formula & symmetry & system & functional & formation enthalpy [eV] \\
\hline
Sn3Ge2SiN8 & Cm & neutral antisite germanium on the tin sublattice (Ge_Sn) (4-fold site), supercell size: 28 atoms, reference: pure elements & DFT (r2SCAN) & -0.19 \\